{"formula": "rocksalt tantalum carbide", "case": "(110)-plane biaxial strain: -1%", "xc": "r2SCAN meta-GGA", "density of states within about 0.2 eV of the Fermi level [states/eV per atom]": 0.295, "mean Fermi velocity [10⁵ m/s]": 10.03, "energy relative to the unstrained cell [meV/atom]": 4.587, "mean in-plane stress, positive in tension [GPa]": -6.906}
{"formula": "WCoCu", "sg": "Imm2", "xc": "DFT (PBEsol)", "density of states within about 0.2 eV of the Fermi level [states/eV per atom]": 0.627, "mean Fermi velocity [10⁵ m/s]": 3.830, "shear modulus (Hill average) [GPa]": 100.5, "Young's modulus (Hill average) [GPa]": 267.8, "Poisson's ratio (Hill average)": 0.332, "longitudinal speed of sound in a polycrystal [km/s]": 5.375}